Ga1 Ge3 Rh4 Sr2 [No. 115]; r2SCAN (remark: metallic, and in good metals electrons carry most of the heat); bulk over shear modulus 2.71; longitudinal sound speed 4.72 km/s; transverse sound speed 2.34 km/s; mean sound speed 2.63 km/s; Debye temperature 295 K; minimum lattice thermal conductivity 0.74 W/(m K)
As1 Fe2 P1 Sr1 [No. 107]; r2SCAN; volume 18.9 Å³ per atom
half-Heusler LiMgBi; r2SCAN+rVV10; energy above hull 0.0 meV/atom; cohesive energy 2.52 eV/atom; density 5.19 g/cm³; formation energy with spin-orbit coupling -0.501 eV/atom
Sc3 Te4 [No. 65]; r2SCAN+rVV10; shear modulus 35.2 GPa; Young's modulus 86.4 GPa; Poisson ratio 0.23; density 5.45 g/cm³; hydrostatic bulk modulus 52.7 GPa; universal anisotropy index 0.52
F6 Li1 Rb1 Si1 [No. 149]; r2SCAN; mean Bader basin volume (Rb) 26.4 Å³; mean Bader basin volume (Li) 3.0 Å³; mean Bader basin volume (Si) 2.3 Å³; mean Bader basin volume (F) 15.0 Å³
gamma-MnO(OH); r2SCAN+U; mean spins with what they induce (Mn) 4 μB
SrNi2Si3 [Cmcm]; r2SCAN; permittivity at 633 nm (ε1) -1.2; permittivity at 633 nm (ε2) 21
Cu1 Ir5 Ti6 [No. 71]; r2SCAN; states at the Fermi level per eV per atom of its element (Ti 3d) 1.24; states at the Fermi level per eV per atom of its element (Ir 5d) 0.39; states at the Fermi level per eV per atom of its element (Cu 3d) 0.14
Tl2H2Te [R-3m]; r2SCAN+rVV10; nearest neighbours (H–H) 0.75 Å; nearest neighbours (Tl–H) 2.99 Å; nearest neighbours (Tl–Te) 3.29 Å
Cr1 Ga3 Ge2 Sc3 [No. 189]; r2SCAN; states at the Fermi level 0.29 per eV per atom
Au2 Ca3 Pt7 [No. 166]; r2SCAN; states at the Fermi level per eV per atom of its element (Ca 3d) 0.17; states at the Fermi level per eV per atom of its element (Pt 5d) 0.71; states at the Fermi level per eV per atom of its element (Au 5d) 0.15
Cl7 Cs2 In1 Mg2 [No. 139]; r2SCAN+rVV10; mean Bader basin volume (Cs) 36.7 Å³; mean Bader basin volume (Mg) 5.5 Å³; mean Bader basin volume (In) 29.4 Å³; mean Bader basin volume (Cl) 30.6 Å³